Computed values

Within r2SCAN+D3(BJ), HfSeS (space group P3m1) ((1,1) superlattice) is found to have a highest zone-center phonon frequency of the computed cell of 309.3 cm⁻¹.

Within DFT-HSE06, Zr2N2O (space group C2/m) is found to have a highest zone-center phonon frequency of the computed cell of 703.4 cm⁻¹.

GaAl2Ag3S6 (space group P31m) was studied in DFT-HSE06, where its highest zone-center phonon frequency of the computed cell equals 418.6 cm⁻¹ and its mixing enthalpy with respect to P3m1 AgAlS2 and P3m1 AgGaS2 equals 1.094 meV atom⁻¹.

Within SevenNet-l3i5+D3(BJ) (machine-learned potential), NbOI2 (space group C2) is found to have a highest zone-center phonon frequency of the computed cell of 392.7 cm⁻¹.

Within HISS+SOC, ordered Cs0.25K0.25Li0.5Cl (space group Cmmm) is found to have a highest zone-center phonon frequency of the computed cell of 217.9 cm⁻¹.

beta-nickel monoaluminide was studied in DFT-PBEsol, where its highest zone-center phonon frequency of the computed cell equals 360.4 cm⁻¹, its polycrystalline Poisson's ratio ν (Hill average) equals 0.299, its polycrystalline longitudinal elastic wave velocity vl equals 6.808 km s⁻¹, its transverse acoustic velocity vT in polycrystalline form equals 3.647 km s⁻¹ and its elastic-constant Debye temperature TD equals 533.8 K. In experiments on NiAl (Pm-3m), the Poisson's ratio is 0.31 (CsCl type (B2)).

Within DFT-r2SCAN, ordered Ba2Si0.25Ge0.75O4 (space group Pm) is found to have a highest zone-center phonon frequency of the computed cell of 903.1 cm⁻¹ and a mixing enthalpy with respect to Pnma Ba2SiO4 and Pnma Ba2GeO4 of 1.940 meV atom⁻¹.

InLi2Na3O4 (space group C2) was studied in MACE-MPA-0 (machine-learned potential), where its highest zone-center phonon frequency of the computed cell equals 512.7 cm⁻¹.

SrH4O2BrCl (space group Cm) was studied in vdW-DF-C09, where its highest zone-center phonon frequency of the computed cell equals 3351 cm⁻¹.

Within HSE06+D3, CuNCO (space group Cmcm) is found to have a highest zone-center phonon frequency of the computed cell of 2282 cm⁻¹.

antimony telluroiodide (space group P3m1) was studied in rVV10, where its highest zone-center phonon frequency of the computed cell equals 166.9 cm⁻¹.

Within r2SCAN+D3(BJ), ordered Cs0.5Rb0.5NaCdO2 (space group Cm) is found to have a highest zone-center phonon frequency of the computed cell of 495.4 cm⁻¹ and a mixing enthalpy with respect to C2/m CsNaCdO2 and C2/m RbNaCdO2 of 2.710 meV atom⁻¹.